## wurtzite GaN (P63mc), Cd on Ga's site next to interstitial F, charge -1, spin 1/2, about C1 symmetry, nucleus: N with 4 Ga at 1.94 to 1.96 Å, 2.78 Å from the atom with the most spin
DD-PBE0 on HSE06 geometries results
¹⁴N Fermi contact hyperfine constant: 10.6 MHz
axial part b of the ¹⁴N hyperfine interaction (A∥ = a$_{iso}$ + 2b): 4.83 MHz
¹⁴N nuclear quadrupole coupling constant: 0.21 MHz
spin density integrated over the atom's Voronoi cell: 0.089 electrons

## wurtzite aluminum nitride (P6$_{3}$mc), Pt substitutional on Al (PtAl), charge -2, spin 1/2, about C1 symmetry, nucleus: N with 3 Al at 1.81 to 1.85 Å and 1 Pt at 2.17 Å, 2.17 Å from the atom with the most spin
HSE06 results
¹⁴N Fermi contact hyperfine constant: 12.8 MHz
axial part b of the ¹⁴N hyperfine interaction (A∥ = a$_{iso}$ + 2b): 5.09 MHz
¹⁴N nuclear quadrupole coupling constant: 2.00 MHz
asymmetry parameter η: 0.05
spin density integrated over the atom's Voronoi cell: 0.097 electrons
site-projected net spin of s character (PAW sphere): 0.005 electrons

## BN (F-43m), C on N's site next to S on N's site, charge +1, spin 1/2, about Cs symmetry, nucleus: N with 4 B at 1.53 to 1.59 Å, 2.57 Å from the atom with the most spin, mean of 2 alike
DD-PBE0 on HSE06 geometries results
¹⁴N Fermi contact hyperfine constant: 3.19 MHz
axial part b of the ¹⁴N hyperfine interaction (A∥ = a$_{iso}$ + 2b): 1.66 MHz
spin density integrated over the atom's Voronoi cell: 0.025 electrons

## β-silicon nitride (P6$_{3}$/m), C substitutional on Si next to a Hf substitutional on Si (CSi–HfSi), charge -3, spin 1/2, about C1 symmetry, nucleus: N with 1 C at 1.38 Å, 1 Si at 1.70 Å and 1 Hf at 2.03 Å, 1.38 Å from the atom with the most spin
DD-PBE0 on HSE06 geometries results
¹⁴N Fermi contact hyperfine constant: -1.82 MHz
axial part b of the ¹⁴N hyperfine interaction (A∥ = a$_{iso}$ + 2b): 4.85 MHz
¹⁴N nuclear quadrupole coupling constant: 2.15 MHz
spin density integrated over the atom's Voronoi cell: 0.120 electrons

## Si$_{2}$N$_{2}$O (disilicon dinitride oxide) (Cmc2$_{1}$), B substitutional on Si next to a C substitutional on N (BSi–CN), charge -1, spin 1/2, about C1 symmetry, nucleus: N with 3 Si at 1.72 to 1.73 Å, 2.83 Å from the atom with the most spin
PBEsol on HSE06 geometries results
¹⁴N Fermi contact hyperfine constant: 7.54 MHz
axial part b of the ¹⁴N hyperfine interaction (A∥ = a$_{iso}$ + 2b): 1.64 MHz
¹⁴N nuclear quadrupole coupling constant: -1.90 MHz
spin density integrated over the atom's Voronoi cell: 0.033 electrons